Task: estimate the rev-vdW-DF2 result for Ag₂TeSO₆ (No. 8) (remark: doubtful: the cell and its end members may not have kept one structure).
Answer: ΔH_mix relative to AgSO₃ (C2/m) and AgTeO₃ (C2/m) 16.95 meV atom⁻¹